Calculated properties

[r2SCAN+D3(BJ)] Sc5Nb2O12 (C2/m): energy of formation = -3.5 eV/atom
[HSE06] Rh2CoAl4 (R-3m): calculated band gap = 0.0 eV